r²SCAN gives the (1-10) surface of La8Sc7InO24 in P-1 a surface energy γ of 1.25 J m-2.